Calculated properties

amorphous SiO₂ surface bearing 4.1 OH per square nanometer, etch step (*O)3SiF + PF3(g) → (*O)2SiF2 + *OPF2 (PF3 breaking the Si-O back bond), cleavage of the 1.63 Å bond of the Si initially coordinated by F at 1.58 Å and O at 1.60, 1.61 and 1.63 Å, cell area 1.45 nm²
functional: RPBE//r2SCAN+rVV10
remark: r2SCAN+rVV10 missed its lab check on barriers; one patch of a glass that a learned potential made; one site of one small amorphous model; the reference surface relaxed to a lower form; the surface is metastable, as it has a lower form
ΔE‡ relative to the adsorbed reactants: 2.21 eV
relative TS energy (separated reactants = 0): 2.50 eV
backward activation energy Ea,b: 3.20 eV
effective activation energy Ea,eff (greatest rise from any state to any later state): 2.50 eV

the reaction Cu(dmap)* + O* → Cu(CH3N(CH3)CH2C(CH3)O)* + OH* on Cu(111), dmap: 1-dimethylamino-2-propoxide
functional: optB88-vdW//rev-vdW-DF2
remark: the same calculation in rev-vdW-DF2 missed its lab check
barrier height from the separately adsorbed reactants: 1.05 eV

amorphous InGaZnO4 of low density (4.75 g/cm³), O atom (bonded to 2 In and 2 Zn; 3.52 Å from the defect) at interstitial H (charge +1; as a hydroxyl; nearest metals In at 2.8 Å, In at 2.8 Å, Ga at 2.8 Å, In at 2.9 Å and Ga at 2.9 Å)
functional: r2SCAN meta-GGA
remark: such values missed their lab check; a learned potential made the glass
C_Q (e²qQ/h) of ¹⁷O: -2.85 MHz
electric-field-gradient (EFG) asymmetry η: 0.61

an extra Ru atom in amorphous WN, relaxed from the largest voids, mean over sites
functional: r2SCAN meta-GGA
remark: not checked against measurements; a learned potential made the glass
incorporation energy with respect to bulk Ru: 0.81 eV

HCO adsorbed on Mo(110) precovered with 1.7 PhEt per nm², 1.75 nm² cell, PhEt: ethylbenzene
functional: rev-vdW-DF2
remark: this method missed its lab check on clean surfaces; the search may have missed a lower arrangement of the layer
formation energy relative to CH₄(g), H₂O(g) and H₂(g): 0.18 eV

diamond cubic Si, defect pair of a substitutional carbon atom and a copper interstitial defect, N↑ − N↓ equivalent to 1 μB at q = 0 and 0 μB at q = -1, higher-lying local minimum at q = 0
functional: HSE06 hybrid DFT
remark: one charge is never the lowest (negative U); the pair isn't bound at some charges; such energies were too low in their lab check
vertical optical ionization energy, electron to the conduction band, initial charge state -1: 0.83 eV
Eem for hole capture at q = -1 (vertical, if radiative): 0.31 eV
vertical optical transition energy for hole ionization at q = 0: 1.11 eV

surface-bound Mo(NH₂)(HI) on (001)-oriented, Mo/N-terminated beta-phase Mo₂N
functional: r2SCAN+rVV10//rev-vdW-DF2
remark: the same calculation in rev-vdW-DF2 missed its lab check
E_form using solid Mo and HI, NH₃ and H₂ gases as references: -0.48 eV

monoclinic HfO₂, hafnium interstitial, N↑ − N↓ equivalent to 1 μB at q = +1 and 0 μB at q = 0, higher-lying local minimum at q = 0
functional: HSE06 + one-dimensional multiphonon theory
remark: near or past the s-wave limit, so it only shows fast capture; such values missed their lab check badly, and real capture can be far faster
electron capture cross-section σn at 300 K via direct multiphonon emission, defect charge q = +1 before capture: 2.7e-13 cm²
electron capture cross-section σn at 150 K via direct multiphonon emission, defect charge q = +1 before capture: 4.9e-13 cm²
electron capture cross-section σn at 450 K via direct multiphonon emission, defect charge q = +1 before capture: 1.9e-13 cm²
electron capture coefficient Cn at 300 K by direct multiphonon capture, initial charge state +1: 2.5e-06 cm³/s
apparent activation energy for thermally activated electron capture, from σn(T) near 300 K, capture at charge +1: -0.02 eV

gas-phase reaction MoO2(acac)2 + H2 → MoO2H(acac) + Hacac, acac: acetylacetonato
functional: transition-state theory on ωB97M-V//PBE0-D3(BJ)
remark: not checked against measurements
lg(k′/s⁻¹) at 200 °C and 100 Pa coreactant partial pressure, pseudo-first-order: -12.4
lg(k′/s⁻¹) at 300 °C and 100 Pa coreactant partial pressure, pseudo-first-order: -9.4
lg(k′/s⁻¹) at 400 °C and 100 Pa coreactant partial pressure, pseudo-first-order: -7.4

an isolated pair of neutral Mo and Tl atoms, lowest electronic state found, relative to the separate atoms
functional: scalar-relativistic r2SCAN
remark: not checked against measurements; lacks spin-orbit coupling, which matters here
potential energy of interaction with the atoms 1.8 Å apart: 11.04 eV
potential energy of interaction with the atoms 2 Å apart: 4.447 eV
potential energy of interaction with the atoms 2.2 Å apart: 1.272 eV
potential energy of interaction with the atoms 2.4 Å apart: -0.069 eV
potential energy of interaction with the atoms 2.6 Å apart: -0.610 eV

vanadium aluminum carbide V₂AlC (P6₃/mmc), hydrogen interstitial defect, most stable site, H next to 3 V and 3 Al and 1 C
functional: r2SCAN meta-GGA
minimum H-V distance: 1.93 Å
minimum H-Al distance: 2.10 Å
minimum H-C distance: 2.21 Å
distance from H to the nearest ideal V lattice site: 1.95 Å

the aqueous reaction CH3C(O)OOH + SiH2(OH)(SiH2PH2) → CH3COOH + SiH2(OH)(OSiH2PH2), undissociated molecules at 1 mol/L in pure water, no explicit solvent
functional: ωB97M-V/SMD//B3LYP-D4
remark: checked against only a few measurements
free energy of reaction ΔGr (T = 25 °C): -539.2 kJ/mol
change in electronic energy on reaction: -548.6 kJ/mol

an isolated pair of neutral Mg and I atoms, lowest electronic state found, head-on collision, by centre-of-mass energy
functional: scalar-relativistic MP2
remark: not checked against measurements
distance of closest approach at 1 eV: 1.939 Å
distance of closest approach at 3 eV: 1.838 Å
distance of closest approach at 10 eV: 1.628 Å
distance of closest approach at 30 eV: 1.351 Å
distance of closest approach at 100 eV: 1.027 Å
distance of closest approach at 300 eV: 0.783 Å

non-crystalline Ga₂O₃, Ga atom (neighbours O at 1.90, 1.93, 1.94, 1.98 and 2.01 Å; nearest metal Ga at 2.81 Å; 5.56 Å from the defect) at interstitial H (charge 0; as a hydroxyl; nearest metals Ga at 2.4 Å, Ga at 2.6 Å, Ga at 2.6 Å, Ga at 3.2 Å and Ga at 3.2 Å)
functional: r2SCAN meta-GGA
remark: not checked against measurements; a learned potential made the glass; this method's Ga and In couplings were 30 to 70% too small in two measured radicals; the isotropic part lacks core polarization; this form is never the stable one in HSE06
Fermi contact term of the ⁶⁹Ga nucleus: 93.3 MHz
principal ⁶⁹Ga hyperfine coupling constant of smallest magnitude: 91.4 MHz
⁶⁹Ga hyperfine coupling Ayy (intermediate-magnitude principal value): 91.7 MHz
largest-magnitude principal value of the ⁶⁹Ga hyperfine tensor: 96.8 MHz

gaseous Ti(NEtMe)2, name: bis(ethylmethylamido)titanium
functional: binary-encounter-Bethe (BEB) theory on Hartree-Fock orbitals with an ωB97M-V threshold
remark: not checked against measurements; Hartree-Fock's electronic state may differ from DFT's
electron-impact total ionization cross section (TICS) at 50 eV: 23.5 Å²
electron-impact total ionization cross section (TICS) at 70 eV: 25.0 Å²
electron-impact total ionization cross section (TICS) at 100 eV: 24.4 Å²
electron-impact total ionization cross section (TICS) at 200 eV: 19.4 Å²
electron-impact total ionization cross section (TICS) at 500 eV: 11.5 Å²
electron-impact total ionization cross section (TICS) at 1000 eV: 6.96 Å²

the reaction CH3C(O)2CHC(CH3)O* → CH3C(O)2CHC(CH2)O* + H* on Ru(10-11)
functional: RPBE//rev-vdW-DF2
activation energy from the adsorbed reactant: 0.37 eV

non-crystalline In–Ga–Zn oxide with [In]:[Ga]:[Zn] = 1:3:2, Zn atom (with a share of the trapped electrons; neighbours O at 1.92, 1.92 and 1.98 Å; nearest metal Ga at 2.51 Å; 4.36 Å from the defect) at an O vacancy holding one H (charge -1; as H on metal; the missing O was bonded to 2 In, 1 Ga and 1 Zn; nearest metals In at 2.0 Å, In at 2.2 Å, Ga at 2.2 Å, Zn at 2.3 Å and Ga at 3.5 Å)
functional: LAK on r2SCAN geometries
remark: such values missed their lab check; a learned potential made the glass; metals trap two of the electrons, and in HSE06 such forms are almost never as stable as charge +1
⁶⁷Zn quadrupolar coupling constant C_Q: -13.0 MHz
electric-field-gradient (EFG) asymmetry η: 0.12

bare (001) surface of C54-TiSi₂, O atom (bonded to C, and to Ti of the surface) of intact adsorbed hexafluoroacetylacetone (enol), 0.64 nm⁻² coverage
functional: r2SCAN on r2SCAN+rVV10 geometries
remark: the thin slab distorts; the surface is metastable, as it has a lower form
initial-state Bader charge of O (no core hole): -1.23 e
net Bader charge of the core-ionized oxygen atom, core-hole charge included: -0.75 e
core-hole-induced increase in the adsorbate's Bader electron count (overestimates CT): 0.45

non-crystalline In–Ga–Zn oxide with [In]:[Ga]:[Zn] = 2:2:1, O atom (bonded to 1 In, 1 Ga and 1 Zn; 2.88 Å from the defect) at interstitial H (charge -1; as a hydroxyl; nearest metals Zn at 2.4 Å, Zn at 2.5 Å, In at 2.8 Å, In at 2.9 Å and In at 2.9 Å)
functional: r2SCAN meta-GGA
remark: not checked against measurements; a learned potential made the glass; metals trap two of the electrons, and in HSE06 such forms are almost never as stable as charge +1; includes a lasting rearrangement of the glass; without the cell's charged background, about 0.2 eV higher per unit of positive charge; with the core hole its sign may differ
O 1s XPS binding energy shift (initial-state approximation) referenced to the mean of all O sites in the defect-free film: 0.27 eV
initial-state O 1s core-level shift (CLS) from the same atom's binding energy in the pristine structure: -0.36 eV

isolated slab with 2 metal-atom layers built from bulk ferroelectric Pca21 ZrO₂ in the (100) orientation, polar c direction, relaxed lateral lattice parameters, as-cut area basis, both faces bare
functional: r2SCAN on r2SCAN+rVV10 geometries
remark: not checked against measurements
energy of the parent bulk crystal relative to the bulk monoclinic (P21/c) phase: 50.0 meV per cation

Ge–H bond cleavage by H2O in the Ge(SiH₃)(OH)₂–H cluster model of SiGe in aqueous solution, extra explicit H2O: 3, medium: pure water, mechanism: associative
functional: PBE0-D3(BJ)/SMD//B3LYP-D4
remark: this method missed its lab check; the change with temperature is unreliable; ωB97M-V's barriers for Ge and SiGe are far above those from measured etch rates
log10 of the pseudo-first-order Eyring rate constant per bond in s⁻¹ at 80 °C in pure water: -7.4
log10 of the pseudo-first-order Eyring rate constant per bond in s⁻¹ at 160 °C in pure water: -5.2

the aqueous cleavage of the Ge-N bond of Ge(OH)3-NH2 (a cluster model of the oxidised surface of a nitride of Ge) by F⁻, 3 further explicit waters, etchant at 1 mol/L, associative path
functional: r2SCAN-D4/SMD//B3LYP-D4
remark: this method missed its lab check
reactant-complex free energy at 25 °C, referenced to the free reactants: 7.8 kJ/mol
Gibbs energy of activation Δ‡G for TS1 measured from the isolated reactants (formation of the Ge-F bond, 25 °C): 21.5 kJ/mol
Gibbs free energy of the first intermediate (adduct) relative to the separated reactants at 25 °C: 4.1 kJ/mol
G(TS2) − G(separated reactants) for H transfer at 25 °C: 18.2 kJ/mol
G_rel of intermediate 2 (adduct, 25 °C, reference: reactants at infinite separation): 12.4 kJ/mol
Gibbs energy ΔG of transition state 3 (hydrogen transfer step) with respect to infinitely separated reactants at 25 °C: 10.9 kJ/mol

Si vacancy near the interface of SiO2 on 4H-SiC(11-20), 4H-SiC side of interface 2, depth 3.8 Å, site with 4 C neighbors
functional: HSE06 hybrid DFT
remark: one site in one model; the defect moves or rebonds away from this site; this method missed its lab check
thermodynamic charge-state transition energy (+1/0) measured from the valence band top of amorphous SiO₂: 4.16 eV
trap depth below the conduction band of amorphous SiO₂, +1/0 transition: 3.31 eV
Fermi level above the 4H-SiC VBM at which charge states 0 and -1 have equal formation energy: 2.07 eV
E_CBM − ε(0/-1) in 4H-SiC: 1.06 eV
thermodynamic charge-state transition energy (0/-1) measured from the valence band top of amorphous SiO₂: 4.19 eV
trap depth below the conduction band of amorphous SiO₂, 0/-1 transition: 3.28 eV

gas-phase reaction Nb(NtBu)H3 → Nb(NtBu)H2 + H
functional: a collision-limit estimate on r2SCAN-D4//PBE0-D3(BJ)
remark: not checked against measurements
common logarithm of an upper bound on the high-pressure-limit rate constant in s⁻¹ at 200 °C: -15.1
common logarithm of an upper bound on the high-pressure-limit rate constant in s⁻¹ at 300 °C: -9.4
common logarithm of an upper bound on the high-pressure-limit rate constant in s⁻¹ at 400 °C: -5.5

SiHCl₂* → SiHCl* + Cl* on the Si-terminated tetragonal MoSi₂(112) surface
functional: harmonic transition-state theory on rev-vdW-DF2
remark: this method missed its lab check on barriers; no saddle, as the path falls straight to the products
log10 of the forward rate coefficient in s⁻¹ at 200 °C: 11.2
log10 of the forward rate coefficient in s⁻¹ at 300 °C: 11.4
log10 of the forward rate coefficient in s⁻¹ at 400 °C: 11.6
lg(k_rev/s⁻¹) at 300 °C, site-normalised, unit coverages: 8.2

aqueous cleavage of the Si-O bond of Si(CH3)2-O in the ring Si(CH3)2O(SiH2O)2 (a cluster model of a low-k organosilicate) by water (helped by H3PO4), microsolvated by 3 additional H2O, c(etchant) = 1 mol/L, direct path without an adduct
functional: ωB97M-V/C-PCM//B3LYP-D4
remark: this method missed its lab check
reactant-complex free energy at 25 °C, referenced to the free reactants: 31.6 kJ/mol
transition-state free energy relative to infinitely separated reactants at 25 °C (new Si–O bond forms as old Si–O bond breaks, with 2 H transfers): 99.1 kJ/mol
free energy of the product complex with respect to the isolated reactants at 25 °C: 25.1 kJ/mol

decomposition SiH₂* → SiH* + H* over Si-terminated PtSi(011), indexed with b < a < c
functional: optB88-vdW//rev-vdW-DF2
remark: the same calculation in rev-vdW-DF2 missed its lab check
activation energy from the adsorbed reactant: 0.68 eV

amorphous In-Zn oxide (In:Zn = 1:2), O atom (bonded to 2 In and 2 Zn at 1.98 to 2.36 Å), defect-free, quenched sample 1
functional: r2SCAN meta-GGA
remark: such values missed their lab check; a learned potential made the glass
C_Q (e²qQ/h) of ¹⁷O: 2.15 MHz
electric-field-gradient (EFG) asymmetry η: 0.38

Si dangling bond (backed by three Si) with added F near the interface of SiO2 on Si(001) (model 3), 0.9 Å deep in Si, measured from interface 2
functional: r2SCAN meta-GGA
remark: one site in one model; the site was built around H, so may be tight; a lower structure may be missing; not checked against measurements
passivation energy E_pass vs. molecular F₂ (EF = Ev + Eg/2 of Si, exothermic if negative): -4.80 eV
passivation energy with HF, releasing 1/2 H₂ (negative if exothermic, Fermi level at Si midgap): -1.98 eV

interfacial Cl at coincident Rh(111)/TiN(001), 1 solute per 1.00 nm², 16:11 surface unit cell match, twist angle 4.3°, TiN strain 2.4% and -0.8%
functional: r2SCAN meta-GGA
remark: not checked against measurements; an idealized interface, with no sites tried inside the TiN; the host has moments that may be an artifact
solute free-surface segregation energy, Rh fracture surface vs bulk Rh substitutional site (negative if favourable): -5.00 eV

the gas-phase dissociative electron attachment e⁻ + Rh(CO)2(NO) → Rh(CO)2⁻ + NO
functional: r2SCAN-D4//ωB97X-D3(BJ)
remark: not checked against measurements
0 K thermochemical limit for the reaction: 0.10 eV

free-standing (1̄11) slab of monoclinic (P21/c) HfO₂ with 6 cation layers, adsorbate-free, 2 Dy substituted for Hf and 1 O removed per 44 Å² cell, Dy one cation layer below the outermost
functional: r2SCAN+rVV10
remark: not checked against measurements; the k-mesh can miss a band edge; 4f levels left out
ionisation energy I for the face near the dopant sites: 6.34 eV
IP (far surface): 6.40 eV
EA (surface nearest the dopants): 2.50 eV
EA (far face): 2.56 eV
calculated energy band gap (counting any surface states): 3.84 eV